First-principles data

Q: What does DD-PBE0 on HSE06 geometries give for Al on N's site in wurtzite AlN in P63mc (charge +1, spin 3/2, about C3v symmetry, nucleus: Al with 4 N at 1.87 to 1.90 Å, 4.91 Å from the atom with the most spin, mean of 6 alike) (remark: the sign means little, as η is near 1)?
A: The ²⁷Al nuclear quadrupole coupling constant (NQCC) is -2.61 MHz.

Q: What does HSE give for a H_i-V_O pair in corundum (Al2O3) (charge 0, spin 1/2, about C1 symmetry, nucleus: Al with 1 H at 1.81 Å and 5 O at 1.85 to 2.04 Å, 3.6 Å from the atom with the most spin) (remark: this charge is never the stable one)?
A: The ²⁷Al nuclear quadrupole coupling constant (NQCC) is 4.23 MHz, the EFG asymmetry parameter η is 0.27, the Voronoi spin population of the atom is 0.013 electrons, the PAW-sphere s spin population of the atom is 0.005 electrons, the p-projected spin magnetization within the atom's PAW sphere is 0.005 electrons and the d-orbital spin population in the atom's PAW sphere is 0.003 electrons.

Task: estimate the PBEsol on HSE06 geometries result for a V_N-Al_Si pair in sinoite (N2OSi2) (charge -1, spin 1/2, about C1 symmetry, nucleus: Al with 1 O at 1.73 Å and 2 N at 1.85 to 1.86 Å, part of the defect, 2.69 Å from the atom with the most spin).
Answer: ²⁷Al nuclear quadrupole coupling constant (NQCC) 7.15 MHz and Voronoi spin population of the atom 0.102 electrons

Task: estimate the DD-PBE0 on HSE06 geometries result for a Ni_i-Al_Si pair in Si (charge 0, spin 1/2, about Cs symmetry, nucleus: Al with 1 Ni at 2.36 Å and 4 Si at 2.39 to 2.56 Å, part of the defect, 2.36 Å from the atom with the most spin).
Answer: ²⁷Al nuclear quadrupole coupling constant (NQCC) 13.1 MHz and Voronoi spin population of the atom 0.101 electrons